Compound, Case, Functional, Remark, Result
4-atom Ti cluster on the bare TiN(100) surface, lowest in energy among the heaped or upright isomers, r2SCAN+rVV10, -, "min. d(Ti–Ti), intracluster 2.55 Å; d_min to surface N 1.97 Å; Bader net charge on the supported cluster (positive = electron-deficient) 1.10 e; net spin magnetisation of the cluster by Hirshfeld partitioning 6.5 Bohr magnetons; adhesion energy from a single-point free-cluster reference at the supported geometry (positive if bound) 7.25 eV"
"3-atom Ti cluster on Ru(0001), with a full layer of H in fcc hollows", "minimum-energy geometry found, adsorbate–surface reaction allowed", r2SCAN+rVV10, "it reacts with the surface, and a lower structure may well be missing", "min. d(Ti–Ti), intracluster 2.85 Å; d_min to surface H 1.89 Å; Bader net charge on the supported cluster (positive = electron-deficient) 4.41 e; net spin magnetisation of the cluster by Hirshfeld partitioning 0.0 Bohr magnetons; adhesion energy from a single-point free-cluster reference at the supported geometry (positive if bound) 14.03 eV"
adsorbed titanium cluster of 4 atoms on graphene, "lowest-energy 2D structure, lying flat", r2SCAN+rVV10, -, "min. d(Ti–Ti), intracluster 2.57 Å; d_min to surface C 2.28 Å; Bader net charge on the supported cluster (positive = electron-deficient) 2.68 e; net spin magnetisation of the cluster by Hirshfeld partitioning 1.4 Bohr magnetons; adhesion energy from a single-point free-cluster reference at the supported geometry (positive if bound) 4.71 eV"
"titanium cluster containing 2 atoms, supported on copper(111)", "lowest-energy 2D structure, lying flat", r2SCAN+rVV10, -, "min. d(Ti–Ti), intracluster 2.55 Å; d_min to surface Cu 2.49 Å; Bader net charge on the supported cluster (positive = electron-deficient) 1.50 e; net spin magnetisation of the cluster by Hirshfeld partitioning 4.4 Bohr magnetons; adhesion energy from a single-point free-cluster reference at the supported geometry (positive if bound) 5.65 eV"